Simulation summary

We ran GGA-PBEsol on MgLa<sub>2</sub>CBi (space group P4/mmm, No. 123) and found that its density of states within about 0.4 eV of the Fermi energy is 0.467 states/eV per atom.